Computed values

compound & symmetry & case & method & remark & electron affinity [eV] & measured \\
\hline
beta-Sn3N4 & P63/m, No. 176 & (0001) surface, 6.9 Å film & PBEsol+D3 & - & 5.5 & - \\
rutile GeO2 & P42/mnm & (001) surface, 4.3 Å film & HSE06@PBE & - & 6.1 & - \\
half-Heusler TiNiSi & - & (110) surface, 3.9 Å film & PBE & - & 3.7 & - \\
wurtzite AlN & P63mc, No. 186 & (11-20) surface, 9.4 Å film & HSE06@PBE & - & 2.5 & AlN (P63mc): electron affinity = 1.9 eV \\
Al2AsSb & P3m1, No. 156 & (11-20) surface, 4.2 Å film & PBEsol & - & 3.8 & - \\
ZrGeO4 & Cmmm, No. 65 & (100) surface, 6.5 Å film & PBE & - & 6.1 & - \\
In3GaAlSb5 & R3m, No. 160 & (11-20) surface, 9.0 Å film & PBE & - & 3.9 & - \\
CdSb-type ZnSb & - & (100) surface, 9.4 Å film & LDA & - & 4.2 & - \\
Al5P2As2Sb & Imm2, No. 44 & (010) surface, 8.1 Å film & LAK & - & 4.0 & - \\
RbAuI3 & C2/m & (100) surface, 17.6 Å film & PBEsol & - & 4.4 & - \\
zincblende SiGe & - & (110) surface, 3.9 Å film, hydrogen-capped & HSEsol & - & 2.6 & - \\
3R-WS2 & - & 2D sheet, 3 layers & r²SCAN & doubtful & 4.0 & - \\
Ge2SiN4 & P21/m, No. 11 & (010) surface, 4.5 Å film & PBEsol & - & 5.5 & - \\
Sr4MgZnN4 & Cmmm, No. 65 & (100) surface, 8.1 Å film & r²SCAN & - & 2.7 & - \\
rock-salt BaO & Fm-3m & (001) surface, 8.2 Å film & SCAN & - & 0.8 & BaO (Fm-3m): electron affinity = 1.3 eV \\
geikielite (MgTiO3) & - & (11-20) surface, 5.1 Å film & PBEsol & - & 3.5 & - \\